Simulation summary

- Cu3BSe4 in I-42m: r2SCAN phonon-limited resistivity at 300 K along the best direction in r2SCAN, with any correction for spin-orbit coupling 27.35 μΩ cm
- Mo7Ti in P4/mmm, spin-orbit: if heavy: r2SCAN phonon-limited resistivity at 300 K along the best direction in r2SCAN, with any correction for spin-orbit coupling 6.46 μΩ cm, ratio of the highest to the lowest resistivity by direction in r2SCAN, with any correction for spin-orbit coupling 1.05, phonon-limited resistivity at 77 K by Ziman's formula 0.65 μΩ cm, rise of the phonon-limited resistivity with temperature at 300 K in r2SCAN, with any correction for spin-orbit coupling 0.388 % per K, Drude lifetime of the electrons at 300 K in r2SCAN, with any correction for spin-orbit coupling 16.3 fs, plasma energy in r2SCAN, with any correction for spin-orbit coupling 6.76 eV
- RuSi in Pnma, spin-orbit: if heavy: r2SCAN phonon-limited resistivity at 300 K along the best direction in r2SCAN, with any correction for spin-orbit coupling 34.00 μΩ cm, ratio of the highest to the lowest resistivity by direction in r2SCAN, with any correction for spin-orbit coupling 1.07, phonon-limited resistivity at 77 K by Ziman's formula in r2SCAN, with any correction for spin-orbit coupling 3.66 μΩ cm, rise of the phonon-limited resistivity with temperature at 300 K in r2SCAN, with any correction for spin-orbit coupling 0.397 % per K, Drude lifetime of the electrons at 300 K in r2SCAN, with any correction for spin-orbit coupling 11.3 fs, plasma energy in r2SCAN, with any correction for spin-orbit coupling 3.49 eV
- BaAg4Zn in P-6m2, spin-orbit: if heavy: r2SCAN phonon-limited resistivity at 300 K along the best direction in r2SCAN, with any correction for spin-orbit coupling 8.28 μΩ cm, ratio of the highest to the lowest resistivity by direction in r2SCAN, with any correction for spin-orbit coupling 2.96, phonon-limited resistivity at 77 K by Ziman's formula in r2SCAN, with any correction for spin-orbit coupling 3.26 μΩ cm, rise of the phonon-limited resistivity with temperature at 300 K in r2SCAN, with any correction for spin-orbit coupling 0.341 % per K, Drude lifetime of the electrons at 300 K in r2SCAN, with any correction for spin-orbit coupling 10.6 fs, plasma energy in r2SCAN, with any correction for spin-orbit coupling 5.59 eV
- Sc4TiB4N3 in P-3m1, spin-orbit: if heavy: r2SCAN phonon-limited resistivity at 300 K along the best direction in r2SCAN, with any correction for spin-orbit coupling 23.72 μΩ cm, ratio of the highest to the lowest resistivity by direction in r2SCAN, with any correction for spin-orbit coupling 4.52, phonon-limited resistivity at 77 K by Ziman's formula in r2SCAN, with any correction for spin-orbit coupling 0.78 μΩ cm, rise of the phonon-limited resistivity with temperature at 300 K 0.543 % per K, Drude lifetime of the electrons at 300 K in r2SCAN, with any correction for spin-orbit coupling 26.5 fs, plasma energy in r2SCAN, with any correction for spin-orbit coupling 2.40 eV
- Ga3La3PdSi2 in P-62m, spin-orbit: if heavy: r2SCAN phonon-limited resistivity at 300 K along the best direction in r2SCAN, with any correction for spin-orbit coupling 99.82 μΩ cm, ratio of the highest to the lowest resistivity by direction in r2SCAN, with any correction for spin-orbit coupling 1.75, phonon-limited resistivity at 77 K by Ziman's formula in r2SCAN, with any correction for spin-orbit coupling 27.00 μΩ cm, rise of the phonon-limited resistivity with temperature at 300 K in r2SCAN, with any correction for spin-orbit coupling 0.351 % per K, Drude lifetime of the electrons at 300 K 5.6 fs, plasma energy in r2SCAN 2.49 eV
- Ba5YO6 in C2/m: r2SCAN phonon-limited resistivity at 300 K along the best direction in r2SCAN, with any correction for spin-orbit coupling 39.55 μΩ cm
- Ba3PdSi5 in P-62m, spin-orbit: if heavy: r2SCAN phonon-limited resistivity at 300 K along the best direction in r2SCAN, with any correction for spin-orbit coupling 127.37 μΩ cm, ratio of the highest to the lowest resistivity by direction in r2SCAN, with any correction for spin-orbit coupling 1.64, phonon-limited resistivity at 77 K by Ziman's formula in r2SCAN, with any correction for spin-orbit coupling 22.98 μΩ cm, rise of the phonon-limited resistivity with temperature at 300 K in r2SCAN, with any correction for spin-orbit coupling 0.365 % per K, Drude lifetime of the electrons at 300 K in r2SCAN, with any correction for spin-orbit coupling 8.1 fs, plasma energy in r2SCAN, with any correction for spin-orbit coupling 2.03 eV